Simulation summary

Within HSE, hafnium at the gallium position (HfGa) in GaAs (charge 0, spin 1/2, about D2 symmetry, nucleus: As with 4 Ga at 2.45 to 2.46 Å, 6.2 Å from the atom with the most spin, mean of 4 alike) (remark: the isotropic part lacks core polarization; in a test radical the isotropic part was over 25% off the all-electron value) is found to have a ⁷⁵As isotropic hfcc of 7.23 MHz and an axial hyperfine interaction parameter b for ⁷⁵As (where A∥ = a + 2b) of 0.53 MHz.